First-principles data

When CoPt3Se8 (R-3m) is calculated with r2SCAN+rVV10, the lattice constant a is 7.300 Å, the cell length c is 16.59 Å, the density is 8.303 g/cc, the nearest-neighbor distance averaged over all atoms is 2.432 Å and the average interlayer spacing is 5.530 Å.